Computed values

compound, symmetry, theory, result
Na3Sr3Sb2As, "P-62m, no. 189", r2SCAN+rVV10, Sr NQCC (absolute value) 30.5 MHz; max. NQR freq. (Sr) 5.07 MHz; electric field gradient Vzz at Sb -2.57 ×10²¹ V/m²; electric field gradient asymmetry η at the antimony nucleus 0.00; Sb NQCC (absolute value) 33.7 MHz; max. NQR freq. (Sb) 10.1 MHz
Ba2MgGa, R3m, r2SCAN+rVV10, Ga NQCC (absolute value) 25.0 MHz; max. NQR freq. (Ga) 12.5 MHz
Ti10Ga3As3, P-62m, DFT (r2SCAN), As NQCC (absolute value) 52.4 MHz; max. NQR freq. (As) 28.8 MHz
LaCuZn2Al, "Imm2, no. 44", DFT (r2SCAN), Cu NQCC (absolute value) 3.29 MHz; max. NQR freq. (Cu) 1.65 MHz; electric field gradient Vzz at Al -1.53 ×10²¹ V/m²; electric field gradient asymmetry η at the aluminum nucleus 0.46; Al NQCC (absolute value) 5.41 MHz; max. NQR freq. (Al) 1.57 MHz
Mg5InAl2, "I4/mcm, no. 140", DFT (r2SCAN), Al NQCC (absolute value) 2.04 MHz; max. NQR freq. (Al) 0.608 MHz
Rb2GeCl4F2, "C2/m, no. 12", r2SCAN+rVV10, Ge NQCC (absolute value) 23.1 MHz; max. NQR freq. (Ge) 3.85 MHz; electric field gradient Vzz at Cl 17.4 ×10²¹ V/m²; electric field gradient asymmetry η at the chlorine nucleus 0.04; Cl NQCC (absolute value) 34.3 MHz; max. NQR freq. (Cl) 17.1 MHz
Cs2K(CO3)2, "C2/m, no. 12", DFT (r2SCAN), K NQCC (absolute value) 2.56 MHz; max. NQR freq. (K) 1.28 MHz; electric field gradient Vzz at C 2.99 ×10²¹ V/m²; electric field gradient asymmetry η at the carbon nucleus 0.01
NiPd4Zn3, "P4/mmm, no. 123", DFT (r2SCAN), Pd NQCC (absolute value) 21.6 MHz; max. NQR freq. (Pd) 5.99 MHz
ordered Ba0.5Sr0.5MgIn, "P-3m1, no. 164", DFT (r2SCAN), Sr NQCC (absolute value) 13.9 MHz; max. NQR freq. (Sr) 2.32 MHz; electric field gradient Vzz at Mg 1.54 ×10²¹ V/m²; electric field gradient asymmetry η at the magnesium nucleus 0.00; Mg NQCC (absolute value) 7.42 MHz; max. NQR freq. (Mg) 2.22 MHz
Hf3Zr3CuSb2, "P-62m, no. 189", DFT (r2SCAN), Zr NQCC (absolute value) 26.0 MHz; max. NQR freq. (Zr) 7.06 MHz; electric field gradient Vzz at Cu 0.17 ×10²¹ V/m²; electric field gradient asymmetry η at the copper nucleus 0.00; Cu NQCC (absolute value) 0.901 MHz; max. NQR freq. (Cu) 0.450 MHz
K2In2SnSe6, C2/m, r2SCAN+rVV10, In NQCC (absolute value) 16.5 MHz; max. NQR freq. (In) 2.67 MHz; electric field gradient Vzz at Sn -2.91 ×10²¹ V/m²; electric field gradient asymmetry η at the tin nucleus 0.08
Ba2RuRhGa6, "Immm, no. 71", DFT (r2SCAN), Ru NQCC (absolute value) 53.1 MHz; max. NQR freq. (Ru) 14.6 MHz; electric field gradient Vzz at Rh -4.26 ×10²¹ V/m²; electric field gradient asymmetry η at the rhodium nucleus 0.27